crystal; space group; functional; remark; bulk modulus divided by modulus of rigidity; vl [km/s]; shear-wave speed cs [km/s]; Debye sound velocity vD [km/s]; characteristic Debye temperature Θ [K]; theoretical minimum κL [W/m-K]
Ge1 Mg2 Pt3; P63/mmc; r2SCAN meta-GGA; metallic, and in good metals electrons carry most of the heat; 2.78; 4.44; 2.19; 2.46; 288; 0.76